First-principles data

Compound & Case & Method & Remark & Work function [eV] \\
\hline
Pt$_{2}$STe & isolated sheet, two monolayers stacked with a 180° twist, sulfur above tellurium & RPBE & doubtful & 4.41 \\
C (carbon) & isolated sheet & r²SCAN & doubtful & 4.30 \\
VAsBr & isolated sheet, two monolayers stacked with a 180° twist, arsenic above vanadium & LDA & doubtful & 4.42 \\
NbNBr & sheet & LDA & doubtful & 5.19 \\
In$_{2}$Te$_{3}$ (diindium tritelluride) & isolated sheet, two stacked monolayers, same orientation, tellurium above deeper-lying tellurium & rVV10 & - & 5.30 \\
VTeSe & sheet, two layers, parallel, Se over Te & PBE+D3(BJ) & doubtful & 4.76 \\
ZrTe2 & sheet, two layers, parallel, Te over Zr & rev-vdW-DF2 & - & 5.10 \\
TiSe$_{2}$ (titanium diselenide) & isolated sheet, parallel-stacked bilayer, Se on top of Ti & r²SCAN+D3(BJ) & doubtful & 5.44 \\
TaS$_{2}$ (tantalum(IV) sulfide) & isolated sheet, double layer, interlayer rotation 180°, S–S eclipsed across the interface & rev-vdW-DF2 & - & 6.15 \\
ZnIn$_{2}$S$_{4}$ (ZIS) & isolated sheet, two stacked monolayers, same orientation, sulfur above deeper-lying sulfur & LDA & doubtful & 7.13 \\
GeSb$_{2}$Se$_{4}$ & isolated sheet, two stacked monolayers, same orientation, selenium above deeper-lying selenium & rev-vdW-DF2 & doubtful & 4.72 \\
PtNiSe$_{2}$ & isolated sheet, two monolayers stacked with a 180° twist, selenium above platinum & LDA & doubtful & 5.28 \\
HfSTe & isolated sheet, two monolayers stacked with a 180° twist, sulfur above hafnium & LDA & doubtful & 4.90 \\
PtClBr & isolated sheet & PW91 & doubtful & 5.33 \\
VSSe & isolated sheet & revPBE & doubtful & 5.34 \\
Cr$_{2}$Se$_{2}$Te & isolated sheet, two monolayers stacked with a 180° twist, tellurium above selenium & rev-vdW-DF2 & doubtful & 5.37 \\
ZrSeTe & isolated sheet & GGA-PBEsol & - & 4.96 \\
GeBi$_{2}$SeTe$_{3}$ & isolated sheet, parallel-stacked bilayer, Se on top of Bi & LDA & doubtful & 4.40 \\
NbSe2 & sheet, two layers, turned 180°, Se over Nb & LDA & - & 5.82 \\
AuInSe2 & sheet, two layers, parallel, Au over Se & PBE+D3(BJ) & doubtful: the k-mesh, or the interpolation on it, may be too coarse & 4.47 \\
TaSe2 & sheet & GGA-PBE & - & 5.35 \\
TiSeTe & sheet, two layers, parallel, Se over Se & PBE+D3(BJ) & doubtful & 4.74 \\
GaSb & sheet, two layers, turned 180°, Sb over Ga & rev-vdW-DF2 & - & 4.51 \\
NbSSe & isolated sheet, two monolayers stacked with a 180° twist, selenium above sulfur & PBE+D3(BJ) & doubtful & 5.86 \\
FeBr$_{2}$ (ferrous bromide) & isolated sheet & LDA & - & 5.39 \\
Cd$_{2}$PCl & isolated sheet, two monolayers stacked with a 180° twist, cadmium above chlorine & PBE+D3(BJ) & doubtful & 4.53 \\
SnSeTe & isolated sheet & LDA & doubtful & 5.34 \\
IrO$_{2}$ (iridium dioxide) & isolated sheet, two monolayers in the same orientation, oxygen above oxygen & r²SCAN+D3(BJ) & - & 6.71 \\
Ti$_{2}$Te$_{2}$P & isolated sheet, two monolayers in the same orientation, tellurium above tellurium & r²SCAN+D3(BJ) & - & 5.01 \\
InSbTe3 & sheet, two layers, turned 180°, Te over a deeper Te & PBE+D3(BJ) & doubtful & 4.57 \\
TiSSe & isolated sheet, parallel-stacked bilayer, S on top of Ti & PBE+D3(BJ) & doubtful & 5.41 \\
PbTl$_{2}$GeTe$_{2}$ & isolated sheet, two monolayers stacked with a 180° twist, tellurium above lead & PBE+D3(BJ) & doubtful & 4.93 \\